Simulation summary

We ran r2SCAN on Ag2GaAlSe4 (space group I-4, No. 82) and found that its mean static permittivity is 9.3, its mean polar phonon is 28 meV and its mean phonon is 19 meV. When 2H-YCuO2 is calculated with r2SCAN, the mean static permittivity is 10.2, the mean polar phonon is 55 meV and the mean phonon is 38 meV. When zircon (ZrSiO4) is calculated with r2SCAN, the mean static permittivity is 12.2, the mean polar phonon is 82 meV and the mean phonon is 59 meV. Measurements on ZrSiO4 (I41/amd) find a static permittivity of 12 (tetragonal). We ran r2SCAN on clinopyroxene zinc metasilicate and found that its mean static permittivity is 8.1, its mean polar phonon is 66 meV and its mean phonon is 57 meV. When Cu2ZnSiS4 (space group Pmn21) is calculated with r2SCAN, the mean static permittivity is 8.8, the mean polar phonon is 40 meV and the mean phonon is 30 meV. We ran r2SCAN on luzonite-type In0.25Ga0.75P and found that its mean static permittivity is 11.9, its mean polar phonon is 47 meV and its mean phonon is 30 meV. When ZnSnAsP (space group I212121, No. 24) is calculated with r2SCAN, the mean static permittivity is 14.2, the mean polar phonon is 36 meV and the mean phonon is 23 meV. We ran r2SCAN on monoclinic aluminum orthoniobate and found that its mean static permittivity is 12.2, its mean polar phonon is 93 meV and its mean phonon is 54 meV. When it is measured, the static permittivity is 12 (ceramic, at microwave frequency). When Y3CuGeS7 (space group P63, No. 173) is calculated with r2SCAN, the mean static permittivity is 15.2, the mean polar phonon is 34 meV and the mean phonon is 26 meV. We ran r2SCAN on ZnGeAsP (space group I212121, No. 24) and found that its mean static permittivity is 13.4, its mean polar phonon is 39 meV and its mean phonon is 26 meV. We ran r2SCAN on Cd2SiAs4 (space group Pnma, No. 62) and found that its mean static permittivity is 16.8, its mean polar phonon is 17 meV and its mean phonon is 21 meV. When wurtzite-derived Zn2PN3 is calculated with r2SCAN, the mean static permittivity is 10.4, the mean polar phonon is 84 meV and the mean phonon is 58 meV. When Li6WN4 (space group P42/nmc) is calculated with r2SCAN, the mean static permittivity is 8.9, the mean polar phonon is 84 meV and the mean phonon is 55 meV. When cubic cadmium(II) telluride is calculated with r2SCAN, the mean static permittivity is 10.5, the mean polar phonon is 21 meV and the mean phonon is 13 meV. As measured, it has a static permittivity of 10.6 (300 K). When BaSi6ON8 (space group Imm2, No. 44) is calculated with r2SCAN, the mean static permittivity is 11.6, the mean polar phonon is 54 meV and the mean phonon is 71 meV. We ran r2SCAN on rhombohedral perovskite BiAlO3 and found that its mean static permittivity is 48.3, its mean polar phonon is 61 meV and its mean phonon is 45 meV. In experiments on BiAlO3 (R3c), the static permittivity is 94.2 (rhombohedral, ceramic, 298 K).